Within DFT-r2SCAN, Al<sub>3</sub>AuNi<sub>4</sub> in P4/mmm is found to have a nearest neighbours (Ni–Al) of 2.44 Å and a nearest neighbours (Ni–Au) of 2.63 Å.